Simulation summary

orthorhombic MoHfSi in Ima2, orthorhombic
functional: vdW-DF-C09
volume per atom: 16.2 Å3/atom

hexagonal BeSe in P6_3/mmc, hexagonal
functional: GFN1-xTB (tight binding)
volume per atom: 15.1 Å3/atom